compound	space group	system	functional	result
InV₈C₄	C2/m	-	r²SCAN	ħω_p (r²SCAN) 2.26 eV; ρ(300 K) for 8 nm × 8 nm wire from r2SCAN 72.5 μΩ cm; phonon contribution to the resistivity at 77 K (Ziman formula, r2SCAN meta-GGA) 8.62 μΩ cm; Drude momentum relaxation time at room temperature calculated with r²SCAN 10.0 fs; phonon-limited (1/ρ)(dρ/dT) at room temperature from r2SCAN 0.416 % per K; ratio of the resistivity along the least conductive direction to that along the most conductive 2.25
Pb₃Au	I4̄2m	-	the bands' velocities (r2SCAN, with PBEsol's spin-orbit correction)	ħω_p (r²SCAN) 3.09 eV
Ir₅Ho₂B₄	Fmmm	-	r²SCAN	ħω_p (r²SCAN) 3.22 eV; ρ(300 K) for 8 nm × 8 nm wire from r2SCAN 48.5 μΩ cm; electron-phonon resistivity at 77 K in the Ziman approximation 7.81 μΩ cm; Drude momentum relaxation time at room temperature calculated with r²SCAN 9.6 fs; phonon-limited (1/ρ)(dρ/dT) at room temperature from r2SCAN 0.387 % per K; ratio of the largest to the smallest principal resistivity calculated with r2SCAN 2.13
CuTi₅Sb₃	P6₃/mcm	-	the bands' velocities (r2SCAN, with PBEsol's spin-orbit correction)	ħω_p (r²SCAN) 2.55 eV
SnNiSc	Pnma	-	r²SCAN	ħω_p (r²SCAN) 3.62 eV; ρ(300 K) for 8 nm × 8 nm wire from r2SCAN 37.5 μΩ cm; phonon contribution to the resistivity at 77 K (Ziman formula, r2SCAN meta-GGA) 5.71 μΩ cm; Drude momentum relaxation time at room temperature calculated with r²SCAN 11.7 fs; phonon-limited TCR at room temperature 0.355 % per K; ratio of the largest to the smallest principal resistivity calculated with r2SCAN 1.79
ZnAg₃La₂	Cm	-	r²SCAN	ħω_p (r²SCAN) 3.71 eV; ρ(300 K) for 8 nm × 8 nm wire from r2SCAN 59.4 μΩ cm; phonon contribution to the resistivity at 77 K (Ziman formula, r2SCAN meta-GGA) 11.97 μΩ cm; Drude scattering time τ at room temperature 6.54 fs; phonon-limited (1/ρ)(dρ/dT) at room temperature from r2SCAN 0.341 % per K; ratio of the largest to the smallest principal resistivity calculated with r2SCAN 1.35
Pd₂SrGe₂	I4/mmm	-	r²SCAN	ħω_p (r²SCAN) 5.45 eV; ρ(300 K) for 8 nm × 8 nm wire from r2SCAN 36.6 μΩ cm; phonon contribution to the resistivity at 77 K (Ziman formula, r2SCAN meta-GGA) 6.59 μΩ cm; Drude momentum relaxation time at room temperature calculated with r²SCAN 5.3 fs; phonon-limited (1/ρ)(dρ/dT) at room temperature from r2SCAN 0.345 % per K; ratio of the resistivity along the least conductive direction to that along the most conductive 1.37
IrHf₆Sb₂	P6̄2m	-	the bands' velocities (r2SCAN, with PBEsol's spin-orbit correction)	ħω_p (r²SCAN) 3.47 eV
Nb₃HfC₄	Pm3̄m	-	the bands' velocities (r2SCAN, with PBEsol's spin-orbit correction)	ħω_p (r²SCAN) 6.73 eV
SnNb₂B	P6₃/mmc	-	the bands' velocities (r2SCAN, with PBEsol's spin-orbit correction)	ħω_p (r²SCAN) 4.65 eV
Nd5GeSe4	I4/m	-	r²SCAN	ħω_p (r²SCAN) 4.60 eV; ρ(300 K) for 8 nm × 8 nm wire from r2SCAN 38.8 μΩ cm; phonon contribution to the resistivity at 77 K (Ziman formula, r2SCAN meta-GGA) 4.98 μΩ cm; Drude momentum relaxation time at room temperature calculated with r²SCAN 8.7 fs; phonon-limited (1/ρ)(dρ/dT) at room temperature from r2SCAN 0.350 % per K; ratio of the largest to the smallest principal resistivity calculated with r2SCAN 1.16
TlMg₂	P6̄2m	-	the bands' velocities (r2SCAN, with PBEsol's spin-orbit correction)	ħω_p (r²SCAN) 4.91 eV
La2PdAl4Ge2	I4/mmm	-	r²SCAN	ħω_p (r²SCAN) 3.71 eV; ρ(300 K) for 8 nm × 8 nm wire from r2SCAN 47.5 μΩ cm; phonon contribution to the resistivity at 77 K (Ziman formula, r2SCAN meta-GGA) 7.41 μΩ cm; Drude momentum relaxation time at room temperature calculated with r²SCAN 8.0 fs; phonon-limited TCR at room temperature 0.359 % per K; ratio of the largest to the smallest principal resistivity calculated with r2SCAN 4.04
PtGe₂	Fm3̄m	spin-orbit: if heavy	the bands' velocities (r2SCAN, with PBEsol's spin-orbit correction)	ħω_p (r²SCAN) 5.59 eV
Ni₂HoB	P6₄22	-	r²SCAN	ħω_p (r²SCAN) 2.01 eV; ρ(300 K) for 8 nm × 8 nm wire from r2SCAN 57.4 μΩ cm; electron-phonon resistivity at 77 K in the Ziman approximation 8.71 μΩ cm; Drude momentum relaxation time at room temperature calculated with r²SCAN 21.2 fs; phonon-limited (1/ρ)(dρ/dT) at room temperature from r2SCAN 0.386 % per K; ratio of the largest to the smallest principal resistivity calculated with r2SCAN 1.86
PbCdNa₂	F4̄3m	-	r²SCAN	ħω_p (r²SCAN) 2.49 eV; ρ(300 K) for 8 nm × 8 nm wire from r2SCAN 128.8 μΩ cm; phonon contribution to the resistivity at 77 K (Ziman formula, r2SCAN meta-GGA) 4.88 μΩ cm; Drude momentum relaxation time at room temperature calculated with r²SCAN 35.1 fs; phonon-limited (1/ρ)(dρ/dT) at room temperature from r2SCAN 0.342 % per K; ratio of the largest to the smallest principal resistivity calculated with r2SCAN 1.00
NiPd2Te2	Ibam	-	the bands' velocities (r2SCAN, with PBEsol's spin-orbit correction)	ħω_p (r²SCAN) 3.39 eV
V3WAl2C2	P3m1	-	r²SCAN	ħω_p (r²SCAN) 4.05 eV; ρ(300 K) for 8 nm × 8 nm wire from r2SCAN 23.0 μΩ cm; phonon contribution to the resistivity at 77 K (Ziman formula, r2SCAN meta-GGA) 1.65 μΩ cm; Drude momentum relaxation time at room temperature calculated with r²SCAN 14.8 fs; phonon-limited TCR at room temperature 0.442 % per K; ratio of the largest to the smallest principal resistivity calculated with r2SCAN 5.27
Al₂Ta₃C	P4₁32	-	the bands' velocities (r2SCAN, with PBEsol's spin-orbit correction)	ħω_p (r²SCAN) 1.94 eV
Tb5Te6	C2/m	-	r²SCAN	ħω_p (r²SCAN) 3.78 eV; ρ(300 K) for 8 nm × 8 nm wire from r2SCAN 48.5 μΩ cm; phonon contribution to the resistivity at 77 K (Ziman formula, r2SCAN meta-GGA) 9.07 μΩ cm; Drude momentum relaxation time at room temperature calculated with r²SCAN 8.1 fs; phonon-limited (1/ρ)(dρ/dT) at room temperature from r2SCAN 0.342 % per K; ratio of the largest to the smallest principal resistivity calculated with r2SCAN 1.76